Calculated properties

PBEsol on HSE06 geometries run on aluminum nitride (AlN), Cr_Al, charge -1, spin 2, about C3v symmetry, nucleus: Cr with 4 N at 2.03 to 2.07 Å, part of the defect and with the most spin (remark: not checked against measurements) finished: C_Q(⁵³Cr) = -43.7 MHz
HSE06 hybrid DFT run on rutile (titania), Cr_Ti, charge 0, spin 1, about C2 symmetry, nucleus: Cr with 6 O at 1.76 to 2.08 Å, part of the defect and with the most spin (remark: not checked against measurements) finished: C_Q(⁵³Cr) = 31.6 MHz, electric field gradient asymmetry parameter = 0.12